a-InGaZnO4 (low density, 4.75 g/cc), O atom (bonded to 1 In and 2 Zn at 1.87 to 2.04 Å), defect-free, quenched sample 5
functional: HSE06 on r²SCAN geometries
remark: such values missed their lab check; a learned potential made the glass
oxygen-17 quadrupolar coupling C_Q: 5.66 MHz